First-principles data

| Crystal | Functional | Incompressibility [GPa] |
|---|---|---|
| wolframite-type gallium tantalate | SevenNet-0 (machine-learned potential) | 185 |